Relaxed structures from a DFT study of a vacancy of O at the 180° domain wall on (010) in polar orthorhombic (Pca21) HfO2

They can include metastable forms and reference structures, such as a clean host or a free molecule. Learned potentials proposed many of the starting structures, and made any amorphous part.

The defect with the wall at one place (Hf56O111, charge +2), relaxed in r2SCAN+rVV10:
167
Lattice="5.1112 5.1266 0 -5.1112 5.1266 0 0.0002 0.0001 34.3494" pbc="T T T"
O -1.237 1.345 0.244
O -3.794 6.346 0.246
O 1.317 6.346 0.246
O -1.237 6.472 0.244
Hf 0.087 2.746 1.116
Hf -2.468 4.949 1.118
Hf 2.643 4.949 1.118
Hf 0.087 7.873 1.116
O -3.118 3.201 2.043
O 1.994 3.201 2.043
O -0.56 4.499 2.042
O -0.56 9.625 2.042
O -0.547 1.938 2.847
O -3.1 5.765 2.848
O 2.01 5.766 2.848
O -0.547 7.064 2.847
Hf 0.103 0.185 3.753
Hf 0.103 5.312 3.753
Hf -2.452 7.521 3.755
Hf 2.658 7.521 3.755
O -1.185 3.815 4.668
O -3.74 3.896 4.668
O 1.371 3.896 4.667
O -1.186 8.941 4.669
O -1.176 1.246 5.135
O -1.176 6.372 5.136
O -3.732 6.466 5.134
O 1.379 6.465 5.136
Hf 0.098 2.75 6.001
Hf -2.457 4.965 6.004
Hf 2.654 4.965 6.004
Hf 0.099 7.876 6.004
O -3.13 3.236 6.978
O 1.978 3.237 6.978
O -0.574 4.482 6.979
O -0.573 9.609 6.977
O -0.553 1.933 7.742
O -3.103 5.789 7.743
O 2.01 5.784 7.748
O -0.547 7.062 7.746
Hf 0.122 0.198 8.64
Hf 0.123 5.315 8.644
Hf -2.434 7.536 8.644
Hf 2.681 7.532 8.642
O -1.165 3.812 9.59
O -3.721 3.911 9.587
O 1.385 3.91 9.596
O -1.17 8.953 9.589
O -1.146 6.379 10.047
O -3.703 6.485 10.042
O -1.143 1.253 10.059
O 1.411 6.484 10.051
Hf 0.122 2.753 10.913
Hf -2.434 4.977 10.891
Hf 2.677 4.982 10.905
Hf 0.124 7.894 10.883
O -3.125 3.259 11.917
O 1.992 3.258 11.902
O -0.556 4.487 11.89
O -0.555 9.614 11.908
O -3.085 5.795 12.633
O -0.52 7.08 12.643
O -0.519 1.947 12.707
O 2.059 5.806 12.67
Hf 0.15 5.356 13.519
Hf -2.369 7.534 13.517
Hf 0.16 0.195 13.553
Hf -2.407 2.436 13.558
O -1.13 3.861 14.495
O 1.416 3.942 14.48
O -1.144 8.961 14.529
O -3.688 3.942 14.557
O -3.634 6.505 14.901
O -1.111 6.342 14.957
O 1.429 6.53 14.95
O -1.092 1.312 15.097
Hf 0.241 2.822 15.684
Hf -2.431 4.974 15.848
Hf 0.104 7.88 15.85
Hf 2.685 5.012 15.851
O 1.944 3.301 16.837
O -3.268 3.331 16.937
O 4.464 4.522 16.879
O -0.696 4.149 16.965
O -3.353 5.914 17.445
O 1.95 5.872 17.52
O -0.655 6.913 17.481
Hf 0.113 5.248 18.518
Hf -2.446 7.5 18.514
Hf -4.904 5.11 18.568
Hf 2.541 7.555 18.588
O -1.153 3.704 19.442
O 1.426 3.901 19.408
O -1.126 8.804 19.446
O -1.123 1.2 19.521
O -3.691 3.873 19.52
O -1.157 6.28 19.832
O -3.7 6.422 19.858
O 1.384 6.444 19.88
Hf 0.152 2.706 20.802
Hf 2.706 4.932 20.814
Hf -2.396 4.938 20.887
Hf 0.098 7.795 20.877
O -3.125 3.185 21.737
O 2.017 3.201 21.697
O -0.528 4.452 21.718
O -0.542 9.609 21.674
O -0.667 1.844 22.389
O -3.177 5.774 22.496
O 1.934 5.751 22.464
O -0.648 6.998 22.5
Hf 0.052 0.156 23.468
Hf 0.06 5.271 23.488
Hf -2.509 7.497 23.489
Hf 2.605 7.483 23.471
O 1.272 3.753 24.306
O -1.283 3.887 24.293
O 3.829 3.899 24.291
O 1.268 8.882 24.302
O 1.296 1.32 24.788
O -1.253 6.331 24.797
O 3.871 6.336 24.77
O 1.307 6.443 24.785
Hf -0.017 2.725 25.721
Hf -2.573 4.927 25.712
Hf 2.547 4.933 25.715
Hf -0.014 7.853 25.713
O -1.922 3.172 26.587
O 0.635 4.488 26.587
O -1.923 8.301 26.584
O 0.631 9.613 26.59
O 0.654 1.908 27.395
O -1.908 5.754 27.393
O 3.214 5.761 27.386
O 0.655 7.033 27.39
Hf 0.005 0.164 28.355
Hf 0.002 5.29 28.351
Hf -2.552 7.502 28.353
Hf 2.558 7.503 28.355
O 1.281 3.794 29.21
O -1.276 3.876 29.209
O 3.835 3.877 29.208
O 1.281 8.919 29.212
O -1.264 1.31 29.684
O -3.819 6.362 29.687
O -1.263 6.437 29.684
O 1.291 6.361 29.683
Hf 0.003 2.734 30.598
Hf -2.552 4.942 30.601
Hf 2.558 4.941 30.6
Hf 0.002 7.86 30.599
O -1.904 3.188 31.5
O -4.463 4.491 31.499
O 0.649 4.49 31.499
O -1.905 8.315 31.499
O 0.668 1.927 32.306
O -1.889 5.756 32.306
O 3.222 5.756 32.306
O 0.669 7.053 32.306
Hf 0.02 0.178 33.236
Hf 0.021 5.305 33.236
Hf -2.535 7.508 33.238
Hf 2.576 7.508 33.238
O -1.21 3.781 34.104
O -3.764 3.909 34.102
O 1.347 3.909 34.102
O -1.21 8.908 34.104
